DFT results

compound  space group  method  cell volume per atom [Å³ per atom]
ScPtP  P-6m2  r2SCAN+SOC  17